DFT results

| Compound | Symmetry | Theory | Heat of formation [eV/atom] |
|---|---|---|---|
| YTh3C2As2 | C2 | DFT (r2SCAN) | -0.9 |
| AgZn3AuO5 | Cm | hybrid DFT (HSE06) | -0.9 |
| Co3RuGa4 | Im-3m | DFT-PBEsol | -0.3 |
| ScC | I-42d | DFT (r2SCAN) | -0.5 |